First-principles data

Q: What does r²SCAN + T-matrix and Boltzmann transport give for H on C's site in 4H-SiC in P63mc (4H polytype, quasi-cubic (k) C site, charge +1, H relaxed off the site, no free-carrier scattering, 1e20 defects/cm³, averaged over directions) (remark: this method missed its lab check on dopants that give free carriers; the defect's scattering is probably a little low)?
A: The lattice thermal conductivity reduction at 300 K is 71 % and the defect contribution to the thermal resistivity at 300 K is 5.8 m K/kW.

Task: estimate the HSE06 (partly with r²SCAN force constants) + T-matrix and Boltzmann transport result for oxygen vacancies in rhombohedral ZnInGaO₄ in R3m (ordered model, (3 Ga + 1 Zn)-coordinated O site, neutral, 1e20 defects/cm³, averaged over directions) (remark: the same calculation in r2SCAN missed its lab check; the real, disordered material conducts heat much less well; probably a little high, from the phonon mesh; a lower structure may have been missed; this charge state may not be the stable one).
Answer: lattice thermal conductivity reduction at 300 K 15 % and defect contribution to the thermal resistivity at 300 K 6.9 m K/kW